Computed values

Q: What does OFR2 give for Sr2PtAuZn2Si4 [C222]?
A: The electronic DOS in a window of about ±0.4 eV centered on the Fermi energy is 0.276 states/eV per atom.

Task: estimate the r²SCAN result for triclinic ordered AgGeSiAs2.5P0.5 [P1].
Answer: electronic DOS in a window of about ±0.4 eV centered on the Fermi energy 0.153 states/eV per atom, Hill shear modulus 29.55 GPa, Hill-averaged Young's modulus 77.72 GPa, highest phonon frequency at q = 0 for the cell used in the calculation 402.8 cm^-1, alloy formation enthalpy from the Cm parent compounds AgGeSiP3 and AgGeSiAs3 6.230 meV per atom and polycrystalline Poisson's ratio ν (Hill average) 0.315

Q: What does HSE give for rhombohedral LiCa3Ru2Ga6 [R3m]?
A: The electronic DOS in a window of about ±0.4 eV centered on the Fermi energy is 0.442 states/eV per atom and the alloy formation enthalpy from the R-3m parent compounds Ca2RuGa3 and Li2RuGa3 is 13.23 meV per atom.

Task: estimate the r²SCAN result for orthorhombic SrPtSi3 [Fmm2].
Answer: electronic DOS in a window of about ±0.4 eV centered on the Fermi energy 0.287 states/eV per atom and highest phonon frequency at q = 0 for the cell used in the calculation 392.4 cm^-1

Q: What does r²SCAN give for triclinic ordered Ta0.8Nb0.2 [P-1]?
A: The electronic DOS in a window of about ±0.4 eV centered on the Fermi energy is 1.298 states/eV per atom.

Q: What does AM05 give for tetragonal BaNi2Ge2O7 [I4/mmm] (remark: not the ground state)?
A: The electronic DOS in a window of about ±0.4 eV centered on the Fermi energy is 0.342 states/eV per atom, the spin polarization near the Fermi level is 4.82 % and the largest single-site spin moment (m_max) is 1.438 μB.

Task: estimate the r²SCAN result for TaCoRh [C2/m].
Answer: electronic DOS in a window of about ±0.4 eV centered on the Fermi energy 0.678 states/eV per atom, highest phonon frequency at q = 0 for the cell used in the calculation 261.7 cm^-1 and alloy formation enthalpy from the C2/m parent compounds TaRh2 and TaCo2 52.05 meV per atom

Q: What does GGA-PBEsol give for monoclinic Ba2SrCu3O6 [C2/m]?
A: The electronic DOS in a window of about ±0.4 eV centered on the Fermi energy is 0.276 states/eV per atom, the Hill shear modulus is 63.02 GPa, the Hill-averaged Young's modulus is 159.7 GPa, the highest phonon frequency at q = 0 for the cell used in the calculation is 465.3 cm^-1, the alloy formation enthalpy from the P4/mmm parent compounds SrCuO2 and BaCuO2 is 10.17 meV per atom and the polycrystalline Poisson's ratio ν (Hill average) is 0.267.

Task: estimate the BLYP result for tetragonal FrLiCuPo2 [I-4m2].
Answer: electronic DOS in a window of about ±0.4 eV centered on the Fermi energy 0.540 states/eV per atom

Q: What does GGA-PBEsol give for orthorhombic Cu9SnRh2 [Immm]?
A: The electronic DOS in a window of about ±0.4 eV centered on the Fermi energy is 0.525 states/eV per atom, the Hill shear modulus is 50.54 GPa, the Hill-averaged Young's modulus is 137.9 GPa, the highest phonon frequency at q = 0 for the cell used in the calculation is 246.5 cm^-1, the alloy formation enthalpy from the I4/mmm parent compounds Cu3Sn and Cu3Rh is -19.84 meV per atom and the polycrystalline Poisson's ratio ν (Hill average) is 0.365.

Task: estimate the HSE result for orthorhombic Ag2In3Sn [Fmm2].
Answer: electronic DOS in a window of about ±0.4 eV centered on the Fermi energy 0.336 states/eV per atom

Task: estimate the SCAN+rVV10 result for monoclinic GaAl6Sb3As4 [C2/m].
Answer: electronic DOS in a window of about ±0.4 eV centered on the Fermi energy 0.334 states/eV per atom

Task: estimate the r²SCAN result for cubic SrHg [Pm-3m].
Answer: electronic DOS in a window of about ±0.4 eV centered on the Fermi energy 0.650 states/eV per atom

Q: What does vdW-DF2 give for PtCuTe4 [P2/m]?
A: The electronic DOS in a window of about ±0.4 eV centered on the Fermi energy is 0.565 states/eV per atom.

Task: estimate the rVV10 result for rhombohedral Ni2PtSe6 [R-3].
Answer: electronic DOS in a window of about ±0.4 eV centered on the Fermi energy 0.462 states/eV per atom, Hill shear modulus 27.41 GPa, Hill-averaged Young's modulus 71.34 GPa, highest phonon frequency at q = 0 for the cell used in the calculation 242.7 cm^-1, alloy formation enthalpy from the P-3m1 parent compounds NiSe2 and PtSe2 8.051 meV per atom and polycrystalline Poisson's ratio ν (Hill average) 0.301

Q: What does HSE give for cubic Ba3GaO [Pm-3m]?
A: The electronic DOS in a window of about ±0.4 eV centered on the Fermi energy is 0.707 states/eV per atom and the highest phonon frequency at q = 0 for the cell used in the calculation is 280.8 cm^-1.

Q: What does HSE give for CaSn2Ge2 [C2/m]?
A: The electronic DOS in a window of about ±0.4 eV centered on the Fermi energy is 0.237 states/eV per atom.

Task: estimate the GGA-PBEsol result for monoclinic ordered Ag2Si0.5Ge0.5S3 [Cm].
Answer: electronic DOS in a window of about ±0.4 eV centered on the Fermi energy 0.115 states/eV per atom and highest phonon frequency at q = 0 for the cell used in the calculation 549.1 cm^-1

Task: estimate the DFT-LDA result for HT-TiPtGe.
Answer: electronic DOS in a window of about ±0.4 eV centered on the Fermi energy 0.446 states/eV per atom

Task: estimate the PBEsol+D3(BJ) result for rhombohedral C5Bi4 [R3c] (remark: doubtful: it relaxed to a cell whose proportions differ from the given one's by over 8%).
Answer: electronic DOS in a window of about ±0.4 eV centered on the Fermi energy 0.326 states/eV per atom

Task: estimate the HISS result for La4Ga2Pb3Ge3 [C2].
Answer: electronic DOS in a window of about ±0.4 eV centered on the Fermi energy 0.366 states/eV per atom

Q: What does r2SCAN+SOC give for monoclinic Ba9Te2Se [C2/m]?
A: The electronic DOS in a window of about ±0.4 eV centered on the Fermi energy is 1.226 states/eV per atom.

Task: estimate the rev-vdW-DF2 result for HfZrTi2Ge2Si6 [C2].
Answer: electronic DOS in a window of about ±0.4 eV centered on the Fermi energy 0.361 states/eV per atom

Q: What does r²SCAN give for monoclinic Ca4Co4BCSi2 [C2/m]?
A: The electronic DOS in a window of about ±0.4 eV centered on the Fermi energy is 0.452 states/eV per atom, the highest phonon frequency at q = 0 for the cell used in the calculation is 935.1 cm^-1 and the alloy formation enthalpy from the Immm parent compounds Ca2Co2CSi and Ca2Co2BSi is 1.211 meV per atom.

Q: What does GGA-PBEsol give for monoclinic LaHgHfSb3 [P2_1/m]?
A: The electronic DOS in a window of about ±0.4 eV centered on the Fermi energy is 0.401 states/eV per atom, the Hill shear modulus is 27.36 GPa, the Hill-averaged Young's modulus is 72.04 GPa, the polycrystalline Poisson's ratio ν (Hill average) is 0.317, the longitudinal wave speed cL in a polycrystal is 3.299 km/s and the polycrystalline shear wave velocity is 1.709 km/s.

Task: estimate the BEEF-vdW result for TaNbW8Mo2 [P-1].
Answer: electronic DOS in a window of about ±0.4 eV centered on the Fermi energy 0.424 states/eV per atom and alloy formation enthalpy from the C2/m parent compounds NbW4Mo and TaW4Mo 0.027 meV per atom

Task: estimate the GGA-PBEsol result for orthorhombic YRhNiIn [Imm2].
Answer: electronic DOS in a window of about ±0.4 eV centered on the Fermi energy 0.680 states/eV per atom and highest phonon frequency at q = 0 for the cell used in the calculation 199.6 cm^-1

Q: What does PBEsol+SOC give for orthorhombic PdAgC4N4 [Cmcm]?
A: The electronic DOS in a window of about ±0.4 eV centered on the Fermi energy is 0.272 states/eV per atom.

Q: What does MS-PBEl give for tetragonal RuRh2In2Ga [I4/mmm]?
A: The electronic DOS in a window of about ±0.4 eV centered on the Fermi energy is 0.356 states/eV per atom and the alloy formation enthalpy from the P4/mmm parent compounds RuRh2Ga3 and RuRh2In3 is 44.69 meV per atom.

Task: estimate the rev-vdW-DF2 result for Ge3P4 [Fd-3m].
Answer: electronic DOS in a window of about ±0.4 eV centered on the Fermi energy 0.519 states/eV per atom

Q: What does GGA-PBEsol give for C14 Be2W [P63/mmc]?
A: The electronic DOS in a window of about ±0.4 eV centered on the Fermi energy is 0.245 states/eV per atom.

Task: estimate the DFT-LDA result for tetragonal LaYH4 [P4/nmm] (2/2 superlattice).
Answer: electronic DOS in a window of about ±0.4 eV centered on the Fermi energy 0.282 states/eV per atom